DFT results

crystal & symmetry & case & theory & remark & result \\
\hline
Cd3Zr & No. 221 & - & PBE & - & unit cell dimension a 4.427 Å; mass per unit volume 8.199 g/cm³; mean NN distance 3.131 Å \\
B3C3La & No. 160 & - & PET-OMat-S (machine-learned potential) & doubtful: it relaxed to a cell whose proportions differ from the given one's by over 8% & E_form -0.12 eV atom⁻¹ \\
ordered WS1.5Se0.5 & No. 156 & under uniaxial strain of +2% in the [11-20] direction & GFN1-xTB (tight binding) & - & directionally averaged hole effective mass (harmonic mean) 0.678 m_0; strain energy per atom 3.938 meV atom⁻¹; σ_uniaxial (tensile > 0) 3.527 GPa \\
ordered NbAs0.5P0.5 & No. 8 & under uniaxial strain of -1.6% in the [100] direction & PET-OMAD-S (machine-learned potential) & - & strain energy per atom 2.087 meV atom⁻¹; σ_uniaxial (tensile > 0) -2.621 GPa \\